Calculated properties

adsorbed HF on Ru(0001) with preadsorbed F at 11.8 atoms/nm², surface cell area 1.02 nm²; optB88-vdW//rev-vdW-DF2 (remark: the same calculation in rev-vdW-DF2 missed its lab check on clean surfaces; an adsorbed state may be short-lived; it binds differently on the clean surface); adsorption energy relative to that on the clean surface (positive = destabilized): -0.43 eV
Ni/Si-terminated NiSi(111) precovered with 1.9 (EtCp) per nm², with Si$_2$H$_6$ adsorbed, surface cell area 1.54 nm²; RPBE//rev-vdW-DF2 (remark: the same calculation in rev-vdW-DF2 missed its lab check on clean surfaces; an adsorbed state may be short-lived; the clean surface's cell may differ in width; it binds differently on the clean surface); adsorption energy relative to that on the clean surface (positive = destabilized): -0.10 eV